Simulation summary

P(OMe)3 adsorbed on bare Cu(111), molecular adsorbate, areal density 1.14 nm⁻²
functional: r2SCAN+rVV10
shortest bond from adsorbate P to surface Cu: 2.19 angstrom
largest change in P-O bond length on adsorption: -0.035 angstrom